Q: What does PBE give for Hf2ZrC2N (space group P3m1) (+2.4% biaxial strain in the (0001) plane, other dimensions held)?
A: The D(E) averaged from about 0.2 eV below to about 0.2 eV above E$_F$ is 0.177 states/eV per atom, the energy difference ΔE with respect to the unstrained lattice is 25.54 meV atom⁻¹ and the avg. in-plane stress (+ = tension) is 13.12 GPa.